{"formula": "C18H12N4O4", "sg": "P-1", "xc": "HSE06 hybrid DFT", "theoretical E_gap [eV]": 4.0}